Crystal; System; Theory; Remark; Packing density with the lowest energy per molecule among 2.43, 3.04 and 4.06 [molecules/nm²]
clean (10-10) facet of GaN; ordered monolayer of the amine C18H39N (R-NH2 → RNH2*, R = octadecyl); optB88-vdW on rev-vdW-DF2 geometries; "this kind of calculation missed its lab check; at one density or more, protons moved, so the layer isn't quite the equation's product"; 3.04